First-principles data

Calculations on the (110) facet of Ti₂N₂O (space group Cmc2₁, no. 36) (15.4 Å slab) with PBE yield an electron affinity of 2.56 eV.
Calculations on CdZrO₃ (space group R3c, no. 161) with LDA yield a formation energy of -2.94 eV/atom.
Calculations on SnSi₃ (space group R3m, no. 160) with HSEsol yield a computed smallest direct gap of 0.940 eV.
With AM05, we obtain for the (010) facet of OsPtO₄ (space group Cmmm, no. 65) (12.9 Å slab) a density of states within about 0.2 eV of the Fermi level of 0.752 states/eV per atom.
With optB88-vdW, we obtain for nitrogen replacing carbon (N_C) in Si₃C₂Ge (space group I4̄m2, no. 119) (1/10 substitution) (remark: doubtful: it includes the strain energy of another functional's geometry) a substitution energy of -0.32 eV.
With PBE, we obtain for the neutral nitrogen vacancy (V_N) (next to 1 Ge and 3 Si) in GeSi₅N₈ (space group R3̄m, no. 166) (supercell of 28 atoms) a mean outward shift of the defect site's first shell of neighbours of -0.014 Å and a largest shift of a host atom of 0.230 Å.
Calculations on a neutral Se vacancy in Na2Li2TeSe (space group R3m) (24-atom cell, from the pure elements) with r2SCAN (remark: doubtful: the cell isn't fully relaxed) yield a formation energy of 4.46 eV.
With MACE-MPA-0+D3(BJ) (machine-learned potential), we obtain for the neutral selenium vacancy (V_Se) in a sheet of GaSe (supercell size: 36 atoms, chemical potential limit: Se-rich) a formation energy of 2.64 eV.
With r²SCAN+rVV10, we obtain for Sn₂PtS₃Se₃ (space group Cm, no. 8) a lattice constant a of 19.12 Å, a lattice constant b of 3.703 Å, a lattice constant c of 5.902 Å, a density of 6.087 g/cm³, a mean distance to the nearest neighbour of 2.519 Å and a β of the conventional cell of 90.05 °.
With r2SCAN, we obtain for Cd2Zn2S3Se (space group P3m1) a lattice constant a of 4.020 Å and a lattice constant c of 13.27 Å.
With optB86b-vdW, we obtain for the (111) facet of fluorite-type CoSi₂ (space group Fm3̄m, no. 225) (9.3 Å slab) (remark: doubtful: it includes the strain energy of another functional's geometry) a surface energy of 1.78 J/m2.
Calculations on tetragonal SrHfO₃ with HSE06@PBE yield a computed widest gap near the Fermi level of 5.835 eV and a computed gap between filled and empty levels of 5.835 eV. When SrHfO3 (cubic perovskite, Pm-3m) is measured, the band gap is 6.1 eV.